First-principles data

When LiIrPtAl [P4/nmm] is calculated with r2SCAN, the magnetic moment is 0.0 μB per atom.

When Rb7CaLu6F27 [Immm] is calculated with r2SCAN, the volume is 20 Å³ per atom.